DFT results

* K5RhO4F2 in No. 38: DFT (r2SCAN) E_f -1.77 eV atom⁻¹
* V2OF7 in Pc: r²SCAN+U+rVV10 E_f -2.81 eV atom⁻¹
* Sc2IrPt in P4/mmm: DFT (r2SCAN) E_f -1.21 eV atom⁻¹
* BaSr2CaPt in No. 123: DFT (r2SCAN) E_f -0.43 eV atom⁻¹
* Cs2TcOF5 in No. 107: DFT (r2SCAN) E_f -2.64 eV atom⁻¹
* W2RhPt6 in C2/m: DFT (r2SCAN) E_f -0.20 eV atom⁻¹
* Rb3Ce2PuS6 in No. 12: r²SCAN+rVV10 E_f -2.07 eV atom⁻¹
* Ag2NiRhO4 in P2/m: r²SCAN+U E_f -0.82 eV atom⁻¹
* CsBiFeCl6 in No. 5: r²SCAN+U+rVV10 E_f -1.43 eV atom⁻¹
* Fe4OF7 in Cm: r²SCAN+U E_f -2.40 eV atom⁻¹
* AgGa2Al9 in No. 123: DFT (r2SCAN) E_f 0.13 eV atom⁻¹
* Sc4SbPTe2 in P2/m: DFT (r2SCAN) E_f -1.39 eV atom⁻¹